cubic KZnF₃(100)/cubic SiGe(110) interface, fit 2
functional: r2SCAN+rVV10 with HSE06 band edges
valence offset (film less substrate): -3.54 eV
conduction offset (film less substrate): 1.83 eV

tetragonal AgAlSe₂(101)/rock-salt LiI(100) interface
functional: r2SCAN+rVV10 with HSE06 band edges
valence offset (film less substrate): 0.567 eV
conduction offset (film less substrate): -2.08 eV